Q: What does r2SCAN+D3(BJ)-ATM give for AgGeNO in Pmc2$_1$?
A: The E$_{form}$ is -0.5 eV per atom.

Task: estimate the HSE06 result for BeZn$_4$S$_3$Se$_2$ in R3m (remark: doubtful: it includes the strain energy of another functional's geometry).
Answer: E$_{form}$ -0.9 eV per atom

Q: What does HSE06 give for La2GaTe in R-3m (remark: doubtful: it includes the strain energy of another functional's geometry)?
A: The E$_{form}$ is -1.2 eV per atom.

Task: estimate the HSE06 result for HfZr$_5$N$_6$ in P4/mmm.
Answer: E$_{form}$ -1.8 eV per atom

Q: What does r2SCAN give for Nb$_3$Mo$_2$Rh in P4/mmm?
A: The E$_{form}$ is -0.2 eV per atom.

In the lab, Li2ZrO3 (C2/c) shows a formation enthalpy of -3.0405 eV/atom (298.15 K).
Q: What does RPA@r2SCAN give for Li$_2$ZrO$_3$ (lithium metazirconate) in Cmmm?
A: The E$_{form}$ is -3.0 eV per atom.

Task: estimate the SCAN result for Cu$_3$RhAl$_4$ in Cmmm (remark: doubtful: it includes the strain energy of another functional's geometry).
Answer: E$_{form}$ -0.6 eV per atom

Task: estimate the PBEsol result for ZnAl$_2$SnN$_4$ in I$\bar{4}$.
Answer: E$_{form}$ -0.8 eV per atom